DFT results

GeNb2O6 (C2/c), Mo on Nb's site / the study of a defect (r2SCAN, along one configuration coordinate) / defect luminescence FWHM at room temperature 0.59 eV / Huang-Rhys factor of the defect 6.9
tetragonal LaVO4 (I41/amd), K on La's site / the study of a defect (r2SCAN, along one configuration coordinate) / defect luminescence FWHM at room temperature 0.51 eV / Huang-Rhys factor of the defect 9.0
BeZnSi2As4 (I-4), Ni on Si's site / the study of a defect (r2SCAN, along one configuration coordinate) / defect luminescence FWHM at room temperature 0.23 eV / Huang-Rhys factor of the defect 5.5
monoclinic Al1 Cd1 Cu1 S3 (Cm, #8), Mn_Al / the study of a defect (r2SCAN, along one configuration coordinate) / defect luminescence FWHM at room temperature 0.16 eV
rhombohedral Li8 Nb7 O24 Ta1 (R3, #146), Zr_Ta / the study of a defect (r2SCAN, along one configuration coordinate) / defect luminescence FWHM at room temperature 0.72 eV / Huang-Rhys factor of the defect 23.0
beta-lead monoxide, K_Pb / the study of a defect (r2SCAN+rVV10, along one configuration coordinate) / defect luminescence FWHM at room temperature 0.55 eV / Huang-Rhys factor of the defect 22.1
Sb8Se9S3 (P-1), Ni on Sb's site / the study of a defect (r2SCAN+rVV10, along one configuration coordinate) / defect luminescence FWHM at room temperature 0.36 eV / Huang-Rhys factor of the defect 19.7
alpha-tellurium dioxide (P41212, #92), In_Te / the study of a defect (r2SCAN, along one configuration coordinate) / defect luminescence FWHM at room temperature 0.61 eV / Huang-Rhys factor of the defect 26.8
monoclinic fluorosulfonyl azide (Cc, #9), C_N / the study of a defect (r2SCAN+rVV10, along one configuration coordinate) / defect luminescence FWHM at room temperature 0.70 eV / Huang-Rhys factor of the defect 6.1
α-arsenic selenide, Zn_As / the study of a defect (r2SCAN+rVV10, along one configuration coordinate) / defect luminescence FWHM at room temperature 0.24 eV / Huang-Rhys factor of the defect 10.2
realgar (arsenic(II) sulfide) (P21/c, #14), N_S / the study of a defect (r2SCAN+rVV10, along one configuration coordinate) / defect luminescence FWHM at room temperature 0.22 eV / Huang-Rhys factor of the defect 4.5
8H-SiC (P63mc), Co on Si's site / the study of a defect (r2SCAN, along one configuration coordinate) / defect luminescence FWHM at room temperature 0.37 eV / Huang-Rhys factor of the defect 3.1
orthorhombic Cu2 Mo1 O4 (Fddd, #70), As_Mo / the study of a defect (r2SCAN, along one configuration coordinate) / defect luminescence FWHM at room temperature 0.34 eV / Huang-Rhys factor of the defect 5.7
orthorhombic O9 Pb3 Ti2 Zr1 (Pmm2, #25), Cu_Pb / the study of a defect (r2SCAN, along one configuration coordinate) / defect luminescence FWHM at room temperature 0.66 eV / Huang-Rhys factor of the defect 20.6
triclinic Al17 N3 O21 (P1, #1), P_O / the study of a defect (r2SCAN, along one configuration coordinate) / defect luminescence FWHM at room temperature 0.72 eV / Huang-Rhys factor of the defect 15.6
SO2F2 (P41212), P on S's site / the study of a defect (r2SCAN+rVV10, along one configuration coordinate) / defect luminescence FWHM at room temperature 0.74 eV / Huang-Rhys factor of the defect 13.5
tetragonal ordered CdTe0.5Se0.5 (P-4m2, #115), Sn_Se / the study of a defect (r2SCAN+rVV10, along one configuration coordinate) / defect luminescence FWHM at room temperature 0.27 eV / Huang-Rhys factor of the defect 17.7
Cd2Zn2TeSe3 (C2), Sb on Te's site / the study of a defect (r2SCAN+rVV10, along one configuration coordinate) / defect luminescence FWHM at room temperature 0.26 eV / Huang-Rhys factor of the defect 11.8
monoclinic Cu2 Ge1 S3 Te1 Zn1 (Cm, #8), Os_Cu / the study of a defect (r2SCAN, along one configuration coordinate) / defect luminescence FWHM at room temperature 0.27 eV / Huang-Rhys factor of the defect 19.3
moganite (SiO2) (C2/c), Bi on Si's site / the study of a defect (r2SCAN, along one configuration coordinate) / defect luminescence FWHM at room temperature 0.76 eV / Huang-Rhys factor of the defect 12.9
tetragonal Be1 Mg1 P4 Sn2 (I-4, #82), vanadium at the Sn position / the study of a defect (r2SCAN, along one configuration coordinate) / defect luminescence FWHM at room temperature 0.24 eV / Huang-Rhys factor of the defect 4.5